First-principles data

Compound  Space group  Theory  Magnetic moment per atom [Bohr magnetons per atom]
ZrRuGe  Ima2  r²SCAN  0.00
Cs2Hg3Sn2  I213  r²SCAN  0.00
NiCr(CN2)2  Pnnm  r2SCAN+rVV10  0.25
NaSrN  P4/nmm  r²SCAN  0.00
CdTcI2Cl4  P-1  r2SCAN+rVV10  0.00
Ca8Mg8Ti3Si5O32  Pm  r2SCANh  0.00
NeK3Sb  Pm-3m  r²SCAN  0.00
cubic GeTe  Fm-3m  r2SCAN+rVV10  0.00
YZn12  I4/mmm  GGA-PBE  0.00
KMnTe2  I-4m2  r²SCAN  1.00
Co3Si4O12  C2  r2SCAN+U  0.00
PbSnS2  P21/m  r²SCAN  0.00